First-principles data

At the r²SCAN+rVV10 level, Hf(NEtMe)4 adsorbed on fluorinated monoclinic HfO2(-111), with 18.3 F per nm² (molecular adsorption, coverage 0.76 nm⁻²) (remark: the surface is metastable, as it has a lower form; a bond of the surface opens) shows a shortest bond from adsorbate Hf to surface F of 2.38 angstrom, a shortest bond from adsorbate N to surface Hf of 2.12 angstrom, a largest Δr(Hf–N) upon adsorption of 0.332 angstrom, a largest Δr(C–N) upon adsorption of 0.029 angstrom and a largest Δr(C–H) upon adsorption of -0.012 angstrom.